formula & system & functional & remark & result \\
\hline
clean Mo(110) surface & reaction Ru(EtCp)2 → C14H17Ru* + H* (by C-H scission; Ru(EtCp)2 = bis(ethylcyclopentadienyl)ruthenium) at a full inhibitor layer of (dimethylamino)trimethylsilane (bound by SiMe3(NMe2) → SiC5H14N* + ½ H2; 2.0 per nm²), less one molecule per cell,, 1.54 nm² cell & r²SCAN+rVV10 & an unconfirmed saddle & q$_{Bader}$ of the reacting Mo atom at the transition state 0.36 e; q$_{Bader}$ of the reacting C atom at the transition state -0.40 e; q$_{Bader}$ of the reacting H atom at the transition state -0.18 e \\
bare W(110) & reaction Mo(CO)6 → Mo(CO)5* + CO* at a full inhibitor layer of 1,3-dimethylimidazol-2-ylidene (bound by IMe → C5H7N2* + ½ H2; 3.4 per nm²), 1.48 nm² cell & r²SCAN+rVV10 & other bonds change too & q$_{Bader}$ of the reacting Mo atom at the transition state 1.53 e; q$_{Bader}$ of the reacting C atom at the transition state 0.80 e \\
amorphous SiO$_{2}$ surface bearing 4.1 OH groups per nm² & reaction O-H* + MoO2Cl2 → O-MoO2Cl* + HCl at a full inhibitor layer of tris(dimethylamino)(methyl)silane (bound by SiMe(NMe2)3 + H* → SiC5H15N2* + C2H7N; 1.4 per nm²), 1.45 nm² cell & r²SCAN+rVV10 & one patch of a glass that a learned potential made; the slab has a lower form & q$_{Bader}$ of the reacting Mo atom at the transition state 2.54 e; q$_{Bader}$ of the reacting Cl atom at the transition state -0.63 e \\